Simulation summary

Task: estimate the DD-PBE0 on HSE06 geometries result for Pd on Hf's site in monoclinic HfO2 in P21/c (charge -1, spin 1/2, about C1 symmetry, nucleus: Pd with 6 O at 1.97 to 2.24 Å, part of the defect and with the most spin) (remark: transition-metal guests' couplings missed their lab check; the orbital term is left out, and may be large).
Answer: axial ¹⁰⁵Pd hyperfine coupling b (A∥ = a + 2b) -38.0 MHz